Formula & Space group & Case & Method & Remark & Result \\
\hline
AlCu3 & R-3m & - & r²SCAN & - & average volume per atom 12 Å³/atom \\
As2BeMgP2Pb2 & P1 & - & SG4 & - & average volume per atom 24 Å³/atom \\
thallium aluminum sulfide TlAlS2 & I-4m2 & - & WC & doubtful: it includes the strain energy of another functional's geometry & ΔHf -0.8 eV/atom \\
MgRh2NiC & P4/mmm & -1.6% biaxial strain in the (110) plane & LDA & - & density of states within about 0.2 eV of the Fermi energy 0.274 states/eV per atom; strain energy Es 7.460 meV atom⁻¹; average in-plane normal stress (+ tensile, − compressive) -6.279 GPa \\
ordered Ge3.5Si2.5C & R3m & - & HISS & - & density of states within about 0.4 eV of the Fermi energy 0.028 states/eV per atom \\
CsRb2WO3F3 & R3 & - & r²SCAN & - & static dielectric constant ε0 7 \\
indium gallium phosphide InGa6P7 & R3m & biaxially strained by +2% in the (0001) plane & LDA & - & theoretical bandgap energy 0.9 eV \\
Cd3P3S2Sc3Se & Cm & - & LDA & - & conduction-band effective mass 0.22 mₑ \\
Sc-Co-Ni-Zn compound Sc6CoNi3Zn2 & I4mm & - & HISS & doubtful: the cells may be in different spin or electronic states, so their differences needn't come from the stated change & density of states within about 0.4 eV of the Fermi energy 0.447 states/eV per atom; formation energy referenced to the P4/mmm phases of Sc3Co2Zn and Sc3Ni2Zn 101.1 meV atom⁻¹ \\
AsGa2In2P2Sb & Pm & - & r²SCAN & - & wavenumber of the lowest-lying optical phonon at the Brillouin zone centre (negative if imaginary) 48.37 cm⁻¹ \\
Mn-Co-Al-In compound Mn2Co4Al3In3 & I4/mmm & - & MACE-MPA-0 (machine-learned potential) & - & ΔHf -0.1 eV/atom \\
Ag2CdS2Se2Si & Pc & - & sX-LDA & - & theoretical bandgap energy 1.6 eV \\
Cd2SSe2Sn2Te & Pmm2 & - & r²SCAN & - & wavenumber of the lowest-lying optical phonon at the Brillouin zone centre (negative if imaginary) -52.38 cm⁻¹ \\
Mg3STe2 & P-3m1 & - & HSE06 & - & unit-cell parameter a 4.025 Å; unit cell dimension c 9.874 Å; ρ_calc 4.317 g cm⁻³; mean nearest-neighbor separation 2.818 Å; minimum first-shell coordination distance d_min of Te 2.910 Å; longest Te bond length in the first coordination shell 2.915 Å \\
GeO4Ti & Cmmm & - & r²SCAN & - & unit-cell parameter a 6.388 Å; lattice parameter b 6.425 Å; unit cell dimension c 2.902 Å; ρ_calc 5.144 g cm⁻³; mean nearest-neighbor separation 1.909 Å; minimum first-shell coordination distance d_min of O 1.897 Å \\
CoGeNiSi & Pmn21 & - & PET-OMat-S (machine-learned potential) & - & VRH shear modulus G 66.54 GPa; Hill Young's modulus EH 175.5 GPa; Poisson's ratio (Hill) 0.319; speed of sound (longitudinal, polycrystalline) 5.914 km s⁻¹; aggregate shear-wave velocity VS 3.052 km s⁻¹; Debye temperature derived from elastic moduli 436.2 K \\